At the transition-state theory on r2SCAN+rVV10 level, the reaction O-H* + SnMe4 → O-SnMe3* + CH4 (first ligand exchange) on wurtzite ZnO(0001) with a bridging hydroxyl coverage of 5.6 OH/nm² (1.08 nm² cell) (remark: this method missed its lab check on barriers; the polar slab has an unscreened field) shows a base-10 logarithm of the rate constant (s⁻¹) at 100 °C, with the adsorbed state as the initial state of 4.2, a base-10 logarithm of the rate constant (s⁻¹) at 200 °C, with the adsorbed state as the initial state of 5.9, a base-10 logarithm of the rate constant (s⁻¹) at 300 °C, with the adsorbed state as the initial state of 7.0 and a base-10 logarithm of the rate constant (s⁻¹) at 400 °C, with the adsorbed state as the initial state of 7.7.
At the transition-state theory on r2SCAN+rVV10 level, the reaction S (adatom) + Si (top layer) → S (top layer) + Si (adatom) (an adatom's exchange into the top layer) on adsorbate-free Si(001)-(2×1) (2.36 nm² cell) (remark: not checked against measurements; a bare dimer is flat rather than buckled in some state; its electronic state is in doubt) shows a log₁₀ of the first-order rate constant for barrier crossing at 400 °C, in s⁻¹ of -1.8, a log₁₀ of the first-order rate constant for barrier crossing at 600 °C, in s⁻¹ of 1.6, a log₁₀ of the first-order rate constant for barrier crossing at 800 °C, in s⁻¹ of 3.8 and a log₁₀ of the first-order rate constant for barrier crossing at 1000 °C, in s⁻¹ of 5.2.
According to transition-state theory on r2SCAN+rVV10, the reaction H* + H* → H2(g) (recombinative desorption) at the two atoms of one dimer (Si-H and Si-H) on otherwise clean Si(001)-2×1 with one P atom at the nearest like top-layer site not bonded to the site (2.36 nm² cell) (remark: this method missed its lab check on barriers) has a log₁₀ of the first-order rate constant for barrier crossing at 400 °C, in s⁻¹ of -5.3, a log₁₀ of the first-order rate constant for barrier crossing at 600 °C, in s⁻¹ of -1.0, a log₁₀ of the first-order rate constant for barrier crossing at 800 °C, in s⁻¹ of 1.7 and a log₁₀ of the first-order rate constant for barrier crossing at 1000 °C, in s⁻¹ of 3.6.
At the transition-state theory on r2SCAN+rVV10 level, the reaction O-H* + O-Mg(C5H5)* → (O)2Mg* + CpH (later ligand exchange; following O-H* + MgCp2 → O-Mg(C5H5)* + CpH; the grafted Mg is bonded to one O and one OH of the surface) on amorphous SiO2 with an areal OH density of 4.1 groups/nm² (1.45 nm² cell) (remark: this method missed its lab check on barriers; one patch of a glass that a learned potential made; the products lie above the transition state) shows a log₁₀ of the first-order rate constant for barrier crossing at 100 °C, in s⁻¹ of 6.4, a log₁₀ of the first-order rate constant for barrier crossing at 200 °C, in s⁻¹ of 7.7, a log₁₀ of the first-order rate constant for barrier crossing at 300 °C, in s⁻¹ of 8.6 and a log₁₀ of the first-order rate constant for barrier crossing at 400 °C, in s⁻¹ of 9.2.
At the transition-state theory on HSE06-D3(BJ)//r2SCAN+rVV10 level, the reaction N-H* + Hf(NEtMe)4 → N-Hf(NEtMe)3* + HNEtMe (first ligand exchange) on β-Si3N4(0001) with 6.0 NH2 and 6.0 NH per nm² (1.50 nm² cell) (remark: r2SCAN+rVV10 missed its lab check on barriers) shows a base-10 logarithm of the rate constant (s⁻¹) at 100 °C, with the adsorbed state as the initial state of 1.6, a base-10 logarithm of the rate constant (s⁻¹) at 200 °C, with the adsorbed state as the initial state of 3.8, a base-10 logarithm of the rate constant (s⁻¹) at 300 °C, with the adsorbed state as the initial state of 5.2 and a base-10 logarithm of the rate constant (s⁻¹) at 400 °C, with the adsorbed state as the initial state of 6.2.
At the transition-state theory on rev-vdW-DF2//r2SCAN+rVV10 level, the etch step (*Si)SiF3 → *SiF + SiF2(g) (SiF2 leaving; once the site has reacted with 2 F2) on Si(100)(2×1)-F, one F atop each dimer atom (1.18 nm² cell) (remark: r2SCAN+rVV10 missed its lab check on barriers; the products lie above the transition state) shows a log10 of the barrier-crossing rate constant in s⁻¹ at 25 °C of -19.6, a log10 of the barrier-crossing rate constant in s⁻¹ at 250 °C of -5.6 and a log10 of the barrier-crossing rate constant in s⁻¹ at 600 °C of 1.9.
At the transition-state theory on RPBE//r2SCAN+rVV10 level, the reaction As (adatom) + Si (top layer) → As (top layer) + Si (adatom) (an adatom's exchange into the top layer) on clean Si0.75Ge0.25(001)-(2×1) at the in-plane lattice constant of Si (−1.0% strain) (2.36 nm² cell) (remark: not checked against measurements; a bare dimer is flat rather than buckled in some state; one random arrangement of the alloy) shows a log₁₀ of the first-order rate constant for barrier crossing at 400 °C, in s⁻¹ of 3.9, a log₁₀ of the first-order rate constant for barrier crossing at 600 °C, in s⁻¹ of 6.0, a log₁₀ of the first-order rate constant for barrier crossing at 800 °C, in s⁻¹ of 7.4 and a log₁₀ of the first-order rate constant for barrier crossing at 1000 °C, in s⁻¹ of 8.3.
At the transition-state theory on ωB97M-V//r2SCAN+rVV10 level, the reaction O-GaMe2* + H2O → O-GaMe(OH)* + CH4 (co-reactant's ligand exchange; following O-H* + GaMe3 → O-GaMe2* + CH4; the grafted Ga is bonded to one O and one OH of the surface) on hydroxylated bixbyite In2O3(111), OH_br density = 3.4 nm⁻² (br = bridging) (1.78 nm² cell) (remark: r2SCAN+rVV10 missed its lab check on barriers; the barrier may be largely the molecule's release from another site) shows a base-10 logarithm of the rate constant (s⁻¹) at 400 °C, with the adsorbed state as the initial state of 3.4.
At the transition-state theory on r2SCAN+rVV10 level, the reaction O-H* + O-ZnEt* → (O)2Zn* + C2H6 (later ligand exchange; following O-H* + ZnEt2 → O-ZnEt* + C2H6; the grafted Zn is bonded to one O and one OH of the surface) on hydroxylated monoclinic HfO2(-111) surface with terminal and bridging OH densities of 2.3 and 2.3 nm⁻², respectively (1.31 nm² cell) (remark: this method missed its lab check on barriers) shows a log₁₀ of the first-order rate constant for barrier crossing at 100 °C, in s⁻¹ of -9.2, a log₁₀ of the first-order rate constant for barrier crossing at 200 °C, in s⁻¹ of -4.6, a log₁₀ of the first-order rate constant for barrier crossing at 300 °C, in s⁻¹ of -1.6 and a log₁₀ of the first-order rate constant for barrier crossing at 400 °C, in s⁻¹ of 0.4.
At the transition-state theory on RPBE//r2SCAN+rVV10 level, the reaction H* + H* → H2(g) (recombinative desorption) at neighbouring atoms of two dimers in one row (Si-H and Si-H) on otherwise clean Si0.75Ge0.25(001)-(2×1) (2.41 nm² cell) (remark: r2SCAN+rVV10 missed its lab check on barriers; one random arrangement of the alloy) shows a log₁₀ of the first-order rate constant for barrier crossing at 400 °C, in s⁻¹ of 0.4, a log₁₀ of the first-order rate constant for barrier crossing at 600 °C, in s⁻¹ of 3.3, a log₁₀ of the first-order rate constant for barrier crossing at 800 °C, in s⁻¹ of 5.2 and a log₁₀ of the first-order rate constant for barrier crossing at 1000 °C, in s⁻¹ of 6.5.
At the transition-state theory on HSE06-D3(BJ)//r2SCAN+rVV10 with a ωB97M-V cluster correction level, the reaction PH2C(CH3)3(g) → PHC(CH3)3* + H* (dissociative adsorption) at the two atoms of one dimer (bare Ge and bare Ge) on Ge(001)-(2×1) with all other surface sites capped by H (2.56 nm² cell) (remark: r2SCAN+rVV10 missed its lab check on barriers) shows a base-10 logarithm of the rate constant (s⁻¹) at 300 °C, with the adsorbed state as the initial state of 3.2, a base-10 logarithm of the rate constant (s⁻¹) at 400 °C, with the adsorbed state as the initial state of 4.6 and a base-10 logarithm of the rate constant (s⁻¹) at 500 °C, with the adsorbed state as the initial state of 5.7.
At the transition-state theory on RPBE//r2SCAN+rVV10 level, the reaction Al (adatom) + Ga (top layer) → Al (top layer) + Ga (adatom) (an adatom's exchange into the top layer) on clean (110)-oriented GaAs surface (1.35 nm² cell) (remark: not checked against measurements) shows a log₁₀ of the first-order rate constant for barrier crossing at 400 °C, in s⁻¹ of 7.0, a log₁₀ of the first-order rate constant for barrier crossing at 550 °C, in s⁻¹ of 8.1 and a log₁₀ of the first-order rate constant for barrier crossing at 700 °C, in s⁻¹ of 8.8.
At the transition-state theory on RPBE//r2SCAN+rVV10 level, the reaction Sn (second layer) + Si (top layer) → Sn (top layer) + Si (second layer) (direct exchange between the top two layers; the two bonded atoms swap places directly, with no adatom or vacancy to help) on clean strained-Si (001) surface (2×1, +3.0% in-plane strain) (2.51 nm² cell) (remark: not checked against measurements) shows a log₁₀ of the first-order rate constant for barrier crossing at 400 °C, in s⁻¹ of 4.7, a log₁₀ of the first-order rate constant for barrier crossing at 600 °C, in s⁻¹ of 6.7, a log₁₀ of the first-order rate constant for barrier crossing at 800 °C, in s⁻¹ of 7.9 and a log₁₀ of the first-order rate constant for barrier crossing at 1000 °C, in s⁻¹ of 8.7.
At the transition-state theory on ωB97M-V//r2SCAN+rVV10 level, the reaction Si2H6(g) → Si2H5* + H* (dissociative adsorption; Si2H5 goes to the Ge atom and H to the Si atom) at the two atoms of one dimer (bare Si and bare Ge) on otherwise H-covered Si(001)-2×1 (2.36 nm² cell) (remark: r2SCAN+rVV10 missed its lab check on barriers) shows a base-10 logarithm of the rate constant (s⁻¹) at 800 °C, with the adsorbed state as the initial state of 10.5 and a base-10 logarithm of the rate constant (s⁻¹) at 1000 °C, with the adsorbed state as the initial state of 10.8.
According to transition-state theory on HSE06-D3(BJ)//r2SCAN+rVV10, the ligand transfer F* + BCl3 → Cl* + BFCl2, which hands Cl to a top Sc atom (originally bonded to 5 F) on ScF3(100) (5-fold-coordinated site) (1.62 nm² cell) (remark: r2SCAN+rVV10 missed its lab check on barriers; a higher saddle may lie on the way; a lower path may exist; the products lie above the transition state; the saddle covers only a later part of the step) has a base-10 logarithm of the forward rate constant in s⁻¹ at 150 °C, with the adsorbed state as the initial state of 9.3, a base-10 logarithm of the forward rate constant in s⁻¹ at 250 °C, with the adsorbed state as the initial state of 10.0 and a base-10 logarithm of the forward rate constant in s⁻¹ at 350 °C, with the adsorbed state as the initial state of 10.5.
At the transition-state theory on RPBE//r2SCAN+rVV10 level, the reaction BH3 → BH2* + H* (dissociative adsorption) on Mo(110) clean surface (1.12 nm² cell) (remark: r2SCAN+rVV10 missed its lab check on barriers) shows a base-10 logarithm of the rate constant (s⁻¹) at 100 °C, with the adsorbed state as the initial state of 9.6, a base-10 logarithm of the rate constant (s⁻¹) at 200 °C, with the adsorbed state as the initial state of 10.5, a base-10 logarithm of the rate constant (s⁻¹) at 300 °C, with the adsorbed state as the initial state of 11.1 and a base-10 logarithm of the rate constant (s⁻¹) at 400 °C, with the adsorbed state as the initial state of 11.5.